Calculated properties

TaCo2B2 in I4/mmm, -1.5% biaxial strain in the (110) plane by r²SCAN (remark: without LO-TO splitting) -> highest phonon wavenumber at q = 0 (without LO–TO splitting) 715 1/cm
V2Ni in P-3m1 by PET-OMat-S (machine-learned potential) (remark: without LO-TO splitting) -> highest phonon wavenumber at q = 0 (without LO–TO splitting) 272 1/cm
Rb2AuH5 in I4mm by HISS+SOC (remark: without LO-TO splitting) -> highest phonon wavenumber at q = 0 (without LO–TO splitting) 2157 1/cm
MgZn5O6 in P-3m1 by MACE-MPA-0 (machine-learned potential) (remark: without LO-TO splitting) -> highest phonon wavenumber at q = 0 (without LO–TO splitting) 530 1/cm
Na2Pb2S3 in C2/m by r²SCAN (remark: without LO-TO splitting) -> highest phonon wavenumber at q = 0 (without LO–TO splitting) 260 1/cm
SnGe3Si6 in Imm2 by GFN1-xTB (tight binding) (remark: without LO-TO splitting) -> highest phonon wavenumber at q = 0 (without LO–TO splitting) 429 1/cm
ScTlSe2 in P63/mmc by PBEsol (remark: without LO-TO splitting) -> highest phonon wavenumber at q = 0 (without LO–TO splitting) 288 1/cm
Ba2ZnGe in Amm2 by MACE-MPA-0 (machine-learned potential) (remark: without LO-TO splitting) -> highest phonon wavenumber at q = 0 (without LO–TO splitting) 148 1/cm